Simulation summary

- transition state of the gas-phase abstraction Pt(MeCp)(CH3)3 + CH3 → Pt(cyclo[C(CH2)CHCHCHCH])(CH3)3 + CH4, doublet path: ωB97X-D3(BJ) length of the breaking C–H bond 1.29 Å, Mayer bond index of the breaking C···H bond 0.56, length of the forming C–H bond 1.41 Å, BO_Mayer(C–H) of the forming bond 0.49
- the gas-phase abstraction Cu(iPr-amd) + H → Cu(CH3CH(CH2)NC(CH3)NCH(CH3)CH3) + H2, iPr-amd: N,N'-diisopropylacetamidinate: ωB97X-D3(BJ) internuclear separation of the reacting C–H bond in the first reactant 1.10 Å, Mayer bond order (MBO) of the reactive C–H bond in the first reactant 0.97, q_Hirshfeld(Cu) in the first reactant 0.36 e, q_Hirshfeld(C) at the reaction site in the first reactant -0.13 e